Calculated properties

With GGA-PBEsol, we obtain for the band of the Si-O stretch of O bonded to Hf and Si (mixed with the Hf-O stretch of O bonded to Hf and Si; one mode per cell) at the reacting site after the step O-H* + HfBr4 → O-HfBr3* + HBr on α-cristobalite SiO2(101) with 4.9 single silanols per nm² (1.6 nm² cell) (remark: not checked against measurements; the product may have lower forms) an IR intensity per cell from the dynamic dipole normal to the surface of 380 km/mol.
With rev-vdW-DF2, we obtain for free-standing hexagonal BN monolayer with one N atom replaced by C (remark: such values missed their lab check) an E(0/+) - E<sub>VBM</sub> of -0.50 eV, a defect level ε(+1/0) with respect to the vacuum level of -6.48 eV, an E(-/0) - E<sub>VBM</sub> of 2.21 eV and a defect level ε(0/-1) with respect to the vacuum level of -3.76 eV.
Calculations on gaseous ScS (name: scandium monosulfide) with ωB97M-V//ωB97X-D3(BJ) yield a weight of Sc-centered 4s orbitals in the vertical-ionization hole orbital of 78 %, a weight of Sc-centered 3d orbitals in the vertical-ionization hole orbital of 11 %, a fraction of the orbital vacated by vertical ionization not spanned by the occupied free-atom shells of 10 % and a root-mean-square (RMS) radius of the orbital from which the electron is removed in vertical ionization of 1.9 Å.
Calculations on an O atom (bonded to 2 In and 1 Ga at 1.83 to 2.13 Å) (the higher in coupling of 2 such) in low-density non-crystalline InGaZnO<sub>4</sub> (mass density 5.24 g/cm³) (quenched sample no. 1, free of defects) with r2SCAN meta-GGA (remark: such values missed their lab check; a learned potential made the glass) yield a ¹⁷O quadrupole coupling constant (C_Q) of 4.71 MHz and an EFG asymmetry parameter η of 0.34.
With r2SCAN meta-GGA, we obtain for an arsenic substitutional adjacent to an interstitial fluorine atom in diamond cubic Si in Fd-3m, cubic (charge-state-specific ground-state geometry) a lowest principal value of the force dipole tensor at defect charge q = 0 (positive when it dilates the crystal) of 5.6 eV, a median of the three elastic dipole tensor eigenvalues for the defect with charge 0 (positive when the crystal tends to expand) of 6.2 eV and an elastic dipole tensor, max. principal value (q = 0, > 0 for expansion) of 6.2 eV.
Calculations on an O atom (bonded to 3 Ga; 2.92 Å from the defect) at interstitial H (charge -1; as a hydroxyl; nearest metals Ga at 2.5 Å, Zn at 2.5 Å, Ga at 2.6 Å, In at 3.0 Å and Zn at 3.4 Å) in amorphous indium gallium zinc oxide with an atomic ratio of In:Ga:Zn = 1:3:2 with r2SCAN meta-GGA (remark: not checked against measurements; a learned potential made the glass; metals trap two of the electrons, and in HSE06 such forms are almost never as stable as charge +1; without the cell's charged background, about 0.2 eV higher per unit of positive charge; with the core hole its sign may differ) yield an initial-state contribution to the O 1s binding energy shift from the average over O atoms in the defect-free film of 0.28 eV and an O 1s binding energy shift without final-state effects, relative to the same atom in the absence of the defect of -0.28 eV.
Calculations on the reaction CH3(g) + H* → CH4(g) (abstraction by a radical) at a surface Si atom on H-saturated 4H-SiC(11-20) (cell cross-section 1.07 nm² parallel to the surface) with r²SCAN+rVV10 (remark: not checked against measurements) yield an adsorption energy before reaction (negative if bound) of -0.14 eV, a net reaction energy including product desorption, from separated reactants to separated products of -0.77 eV, a reaction energy excluding product desorption (separated reactants to adsorbed products) of -0.91 eV and an energy cost of desorbing the gaseous product from the surface of 0.14 eV.
With r²SCAN + harmonic transition-state theory, we obtain for B<sub>i</sub> diffusion in cubic AlRh in Pm-3m, cubic (remark: not checked against measurements; most of the impurity would be trapped at vacancies, so a measured diffusivity would be lower) a log₁₀ D (D in m²/s) at 100 °C of -16.0, a log₁₀ D (D in m²/s) at 400 °C of -11.7, a log₁₀ D (D in m²/s) at 800 °C of -9.7, an Arrhenius activation energy E<sub>a</sub> of diffusion at 400 °C of 0.71 eV and a log10 of the diffusion pre-exponential factor D<sub>0</sub> (m²/s) at 400 °C of -6.4.
Calculations on an O atom (neighbours Ga at 1.88 Å (which has 5 O), Ga at 1.92 Å (5 O), Ga at 1.96 Å (5 O)) in amorphous Ga2O3 (defect-free, quenched sample 4, 1 eV broadening, energy scale calibrated to ZnO's measured peak) with LAK with a full core hole on r²SCAN geometries (remark: not checked against measurements; a learned potential made the glass) yield an oxygen K-edge photoabsorption cross section at peak 1 of 2 of 1.13 Mb and an O K-edge absorption cross section at the 2nd of 2 peaks of 0.77 Mb.
With r2SCAN meta-GGA, we obtain for an O atom (bonded to 2 In and 1 Ga; to 3 In and 1 Ga without the defect; 1.90 Å from the defect) at an O vacancy (charge +2; the missing O was bonded to 2 In and 1 Ga; nearest metals In at 2.5 Å, In at 2.6 Å, Ga at 2.9 Å, Ga at 3.1 Å and In at 3.5 Å) in amorphous InGaO_x (In/Ga = 3/1) (remark: not checked against measurements; a learned potential made the glass; without the cell's charged background, about 0.2 eV higher per unit of positive charge; with the core hole its sign may differ) an initial-state contribution to the O 1s binding energy shift from the average over O atoms in the defect-free film of 0.39 eV and an O 1s binding energy shift without final-state effects, relative to the same atom in the absence of the defect of 0.12 eV.
With r²SCAN+rVV10, we obtain for one CH4 molecule in hydrogenated amorphous silicon nitride (SiN:H) with 20% H (modelled as Si44N62H26) (at one cell's bottleneck, in a ring of 6 Si and 6 N atoms, centred 1.77 Å from the nearest atom of the undisturbed glass, closest contact H to H 1.62 Å) (remark: the glass is a bond-switching model) a length of the diffusive jump over the energy barrier of 5.7 Å, a maximum net host-atom displacement Δr<sub>max</sub> for the jump of 0.8 Å, an activation energy for that single hop out of the shallower well (coarser computational settings) of 2.05 eV and a single-jump E<sub>a</sub> from the more stable side (coarser settings) of 2.29 eV.
With HSE06 on r²SCAN+rVV10 geometries, we obtain for wurtzite AlN co-doped with Ca (4.17% of cation sites) and V (2.08% of cation sites) (fully relaxed, one Al<sub>45</sub>Ca<sub>2</sub>VN<sub>48</sub> SQS, uniform switching through the layered hexagonal (P6_3/mmc) structure) (remark: not checked against measurements) a ferroelectric switching energy barrier of 206.0 meV per formula unit.
Calculations on the reaction SiMe3(NEt2) → SiMe3* + NEt2* (SiMe3(NEt2) = (diethylamino)trimethylsilane) on bare TiN(100) surface (cell footprint 1.16 nm²) with r²SCAN+rVV10 yield a Bader charge on the reacting Ti atom in the transition state of 1.91 e and a Bader charge on the reacting Si atom in the transition state of 2.90 e.
With r2SCAN meta-GGA, we obtain for oxygen vacancy (V_O) in amorphous indium gallium zinc oxide with In:Ga:Zn = 1:1:2 (sample #8 (162 atoms), Fermi level at the CBM, relative to ½O<sub>2</sub>) (remark: a learned potential made the glass; not checked against measurements; corrected for the glass's own relaxation) an E<sub>f</sub> + E<sub>m</sub> (lowest formation energy, long-range migration barrier), q = +2 of 3.19 eV.
With a collision-limit estimate on CCSD(T)//PBE0-D3(BJ), we obtain for the gas-phase reaction Sc(SiH3)3 → Sc(SiH3)2 + SiH3 (remark: not checked against measurements; the program warned about an electronic state) an upper limit of log10 k∞ (k∞ in s⁻¹) at 200 °C of -8.6, an upper limit of log10 k∞ (k∞ in s⁻¹) at 300 °C of -4.2 and an upper limit of log10 k∞ (k∞ in s⁻¹) at 400 °C of -1.1.
Calculations on orthorhombic AlWB in Cmcm, orthorhombic ((111) surface orientation, in-plane transport direction orthogonal to [10-1], no grain boundaries, purely diffuse surface scattering) with r²SCAN + a Boltzmann size-effect model (remark: not checked against measurements; its bulk resistivity comes from a calculation that missed its lab check) yield a square-wire resistivity at 295 K and 5 nm linewidth of 194 μΩ-cm, a square-wire resistivity at 295 K and 10 nm linewidth of 124 μΩ-cm and a square-wire resistivity at 295 K and 20 nm linewidth of 88.9 μΩ-cm.